HSE run on wurtzite GaN in P63mc, Al on Ga's site next to Li on Ga's site, net spin 3 μB at charge +1 and 2 μB at charge 0 (remark: the same atoms are lower as another defect; the spin is unsure; from an extrapolated curve; such values missed their lab check) finished: structural relaxation energy of the q = +1 state from the atomic positions of the q = 0 state = 0.51 eV, Huang–Rhys factor in charge state +1, starting from the geometry of charge state 0 = 13
r²SCAN run on Si, complex of interstitial Li and a substitutional Pt impurity (Li_i–Pt_Si), net spin 0 μB at charge +1 and 1 μB at charge 0 (remark: the spin is unsure; such values missed their lab check) finished: structural relaxation energy of the q = +1 state from the atomic positions of the q = 0 state = 0.08 eV, Huang–Rhys factor in charge state +1, starting from the geometry of charge state 0 = 4.1, effective phonon energy ħΩ in charge state +1, along the +1/0 configuration coordinate = 19 meV, structural relaxation energy of the q = 0 state from the atomic positions of the q = +1 state = 0.08 eV, Huang–Rhys factor in charge state 0, starting from the geometry of charge state +1 = 4.1, effective phonon energy ħΩ in charge state 0, along the +1/0 configuration coordinate = 19 meV
r²SCAN run on rutile SnO2 in P42/mnm, Re on Sn's site, net spin 2 μB at charge +1 and 3 μB at charge 0 (remark: one charge would lose its carrier to a band; such values missed their lab check) finished: structural relaxation energy of the q = +1 state from the atomic positions of the q = 0 state = 0.79 eV, Huang–Rhys factor in charge state +1, starting from the geometry of charge state 0 = 13, effective phonon energy ħΩ in charge state +1, along the +1/0 configuration coordinate = 55 meV, structural relaxation energy of the q = 0 state from the atomic positions of the q = +1 state = 0.71 eV, Huang–Rhys factor in charge state 0, starting from the geometry of charge state +1 = 11, effective phonon energy ħΩ in charge state 0, along the +1/0 configuration coordinate = 55 meV
r²SCAN run on zinc-blende ZnS in F-43m, Ni on Zn's site, net spin 2 μB at charge 0 and 1 μB at charge -1 (remark: such values missed their lab check) finished: structural relaxation energy of the q = 0 state from the atomic positions of the q = -1 state = 0.25 eV, Huang–Rhys factor in charge state 0, starting from the geometry of charge state -1 = 11, effective phonon energy ħΩ in charge state 0, along the 0/-1 configuration coordinate = 19 meV, structural relaxation energy of the q = -1 state from the atomic positions of the q = 0 state = 0.24 eV, Huang–Rhys factor in charge state -1, starting from the geometry of charge state 0 = 10, effective phonon energy ħΩ in charge state -1, along the 0/-1 configuration coordinate = 19 meV
DD-r2SCAN run on alpha-Al2O3 in R-3c, C on O's site next to a vacancy of O, net spin 0 μB at charge 0 and 1 μB at charge -1 (remark: a lower electronic state was found; such values missed their lab check) finished: structural relaxation energy of the q = 0 state from the atomic positions of the q = -1 state = 1.45 eV, Huang–Rhys factor in charge state 0, starting from the geometry of charge state -1 = 26, effective phonon energy ħΩ in charge state 0, along the 0/-1 configuration coordinate = 48 meV, structural relaxation energy of the q = -1 state from the atomic positions of the q = 0 state = 1.51 eV, Huang–Rhys factor in charge state -1, starting from the geometry of charge state 0 = 27, effective phonon energy ħΩ in charge state -1, along the 0/-1 configuration coordinate = 47 meV
HISS run on 4H-CSi in P6_3mc, complex of interstitial H and a Cl substitutional on C (H_i–Cl_C), on the hexagonal site of C, net spin 1 μB at charge +1 and 0 μB at charge 0, in a metastable form at charge +1 (remark: such values missed their lab check) finished: structural relaxation energy of the q = +1 state from the atomic positions of the q = 0 state = 0.58 eV, Huang–Rhys factor in charge state +1, starting from the geometry of charge state 0 = 8.8, effective phonon energy ħΩ in charge state +1, along the +1/0 configuration coordinate = 61 meV, structural relaxation energy of the q = 0 state from the atomic positions of the q = +1 state = 0.41 eV, Huang–Rhys factor in charge state 0, starting from the geometry of charge state +1 = 6.0, effective phonon energy ħΩ in charge state 0, along the +1/0 configuration coordinate = 61 meV
HSE run on HfZrO4 in Pc, interstitial O, net spin 1 μB at charge -1 and 0 μB at charge -2 (remark: one charge is never the lowest (negative U); such values missed their lab check) finished: structural relaxation energy of the q = -1 state from the atomic positions of the q = -2 state = 1.46 eV, Huang–Rhys factor in charge state -1, starting from the geometry of charge state -2 = 43, effective phonon energy ħΩ in charge state -1, along the -1/-2 configuration coordinate = 30 meV, structural relaxation energy of the q = -2 state from the atomic positions of the q = -1 state = 1.85 eV, Huang–Rhys factor in charge state -2, starting from the geometry of charge state -1 = 47, effective phonon energy ħΩ in charge state -2, along the -1/-2 configuration coordinate = 36 meV
HISS run on alpha-quartz O2Si, complex of a P substitutional on Si and a Mg substitutional on Si (PSi–MgSi), net spin 1 μB at charge 0 and 0 μB at charge -1 (remark: such values missed their lab check) finished: structural relaxation energy of the q = 0 state from the atomic positions of the q = -1 state = 1.33 eV, Huang–Rhys factor in charge state 0, starting from the geometry of charge state -1 = 32, effective phonon energy ħΩ in charge state 0, along the 0/-1 configuration coordinate = 35 meV, structural relaxation energy of the q = -1 state from the atomic positions of the q = 0 state = 1.69 eV, Huang–Rhys factor in charge state -1, starting from the geometry of charge state 0 = 35, effective phonon energy ħΩ in charge state -1, along the 0/-1 configuration coordinate = 42 meV
HISS run on zinc selenide ZnSe, Au substitutional on Zn (AuZn), net spin 2 μB at charge +1 and 1 μB at charge 0 (remark: from an extrapolated curve; such values missed their lab check) finished: structural relaxation energy of the q = +1 state from the atomic positions of the q = 0 state = 0.23 eV, Huang–Rhys factor in charge state +1, starting from the geometry of charge state 0 = 25
r²SCAN run on monoclinic HfO2 in P2_1/c, complex of interstitial H and a Ta substitutional on Hf (H_i–Ta_Hf), net spin 0 μB at charge 0 and 1 μB at charge -1 (remark: such values missed their lab check) finished: structural relaxation energy of the q = 0 state from the atomic positions of the q = -1 state = 0.81 eV, Huang–Rhys factor in charge state 0, starting from the geometry of charge state -1 = 17, effective phonon energy ħΩ in charge state 0, along the 0/-1 configuration coordinate = 39 meV, effective phonon energy ħΩ in charge state -1, along the 0/-1 configuration coordinate = 37 meV
DD-r2SCAN run on cubic O3Y2, Sn substitutional on Y (SnY), on the Y site with 6 O neighbours at a mean 2.28 Å, net spin 1 μB at charge -2 and 0 μB at charge -3 (remark: one charge is never the lowest (negative U); such values missed their lab check) finished: structural relaxation energy of the q = -2 state from the atomic positions of the q = -3 state = 0.92 eV, Huang–Rhys factor in charge state -2, starting from the geometry of charge state -3 = 22, effective phonon energy ħΩ in charge state -2, along the -2/-3 configuration coordinate = 34 meV, structural relaxation energy of the q = -3 state from the atomic positions of the q = -2 state = 0.91 eV, Huang–Rhys factor in charge state -3, starting from the geometry of charge state -2 = 22, effective phonon energy ħΩ in charge state -3, along the -2/-3 configuration coordinate = 33 meV
HSE run on cubic BN, B self-interstitial (B_i), net spin 1 μB at charge +2 and 0 μB at charge +1 (remark: one charge is never the lowest (negative U); such values missed their lab check) finished: structural relaxation energy of the q = +2 state from the atomic positions of the q = +1 state = 1.23 eV, structural relaxation energy of the q = +1 state from the atomic positions of the q = +2 state = 2.65 eV
DD-r2SCAN run on zinc oxide ZnO, complex of a Zn vacancy and a Cu substitutional on Zn (VZn–CuZn), net spin 4 μB at charge +1 and 3 μB at charge 0 (remark: the spin is unsure; a lower electronic state was found; such values missed their lab check) finished: structural relaxation energy of the q = +1 state from the atomic positions of the q = 0 state = 0.74 eV, Huang–Rhys factor in charge state +1, starting from the geometry of charge state 0 = 24, effective phonon energy ħΩ in charge state +1, along the +1/0 configuration coordinate = 25 meV, structural relaxation energy of the q = 0 state from the atomic positions of the q = +1 state = 0.96 eV, Huang–Rhys factor in charge state 0, starting from the geometry of charge state +1 = 28, effective phonon energy ħΩ in charge state 0, along the +1/0 configuration coordinate = 30 meV
HISS run on gallium arsenide GaAs, interstitial Mo (Mo_i), net spin 2 μB at charge +2 and 1 μB at charge +1 (remark: such values missed their lab check) finished: structural relaxation energy of the q = +2 state from the atomic positions of the q = +1 state = 0.17 eV, Huang–Rhys factor in charge state +2, starting from the geometry of charge state +1 = 11, effective phonon energy ħΩ in charge state +2, along the +2/+1 configuration coordinate = 14 meV, structural relaxation energy of the q = +1 state from the atomic positions of the q = +2 state = 0.17 eV, Huang–Rhys factor in charge state +1, starting from the geometry of charge state +2 = 10, effective phonon energy ħΩ in charge state +1, along the +2/+1 configuration coordinate = 16 meV
DD-r2SCAN run on aluminum nitride AlN, complex of a N vacancy and a Ga substitutional on Al (VN–GaAl), net spin 0 μB at charge +3 and 1 μB at charge +2 (remark: such values missed their lab check) finished: structural relaxation energy of the q = +3 state from the atomic positions of the q = +2 state = 1.13 eV, Huang–Rhys factor in charge state +3, starting from the geometry of charge state +2 = 33, effective phonon energy ħΩ in charge state +3, along the +3/+2 configuration coordinate = 30 meV, structural relaxation energy of the q = +2 state from the atomic positions of the q = +3 state = 1.22 eV, Huang–Rhys factor in charge state +2, starting from the geometry of charge state +3 = 33, effective phonon energy ħΩ in charge state +2, along the +3/+2 configuration coordinate = 33 meV
HISS run on indium phosphide InP, W substitutional on In (WIn), net spin 2 μB at charge +1 and 1 μB at charge 0 (remark: such values missed their lab check) finished: structural relaxation energy of the q = +1 state from the atomic positions of the q = 0 state = 0.10 eV, Huang–Rhys factor in charge state +1, starting from the geometry of charge state 0 = 4.8, effective phonon energy ħΩ in charge state +1, along the +1/0 configuration coordinate = 18 meV, structural relaxation energy of the q = 0 state from the atomic positions of the q = +1 state = 0.10 eV, Huang–Rhys factor in charge state 0, starting from the geometry of charge state +1 = 4.8, effective phonon energy ħΩ in charge state 0, along the +1/0 configuration coordinate = 18 meV
HISS run on beta-N4Si3 in P6_3/m, complex of a N vacancy and an Al substitutional on Si (VN–AlSi), on the N site with 3 Si neighbours at a mean 1.74 Å, net spin 1 μB at charge -1 and 0 μB at charge -2 (remark: the pair isn't bound at some charges; such values missed their lab check) finished: structural relaxation energy of the q = -1 state from the atomic positions of the q = -2 state = 0.96 eV, Huang–Rhys factor in charge state -1, starting from the geometry of charge state -2 = 17, effective phonon energy ħΩ in charge state -1, along the -1/-2 configuration coordinate = 50 meV, structural relaxation energy of the q = -2 state from the atomic positions of the q = -1 state = 0.98 eV, Huang–Rhys factor in charge state -2, starting from the geometry of charge state -1 = 16, effective phonon energy ħΩ in charge state -2, along the -1/-2 configuration coordinate = 55 meV
HISS run on cubic In2O3, complex of an In vacancy and a Zn substitutional on In (VIn–ZnIn), on the In site with 6 O neighbours at a mean 2.18 Å and the In site with 6 O neighbours at a mean 2.19 Å, net spin 4 μB at charge +2 and 3 μB at charge +1 (remark: the same atoms are lower as another defect; the spin is unsure; such values missed their lab check) finished: structural relaxation energy of the q = +2 state from the atomic positions of the q = +1 state = 1.17 eV, Huang–Rhys factor in charge state +2, starting from the geometry of charge state +1 = 37, effective phonon energy ħΩ in charge state +2, along the +2/+1 configuration coordinate = 28 meV, structural relaxation energy of the q = +1 state from the atomic positions of the q = +2 state = 1.25 eV, Huang–Rhys factor in charge state +1, starting from the geometry of charge state +2 = 36, effective phonon energy ħΩ in charge state +1, along the +2/+1 configuration coordinate = 31 meV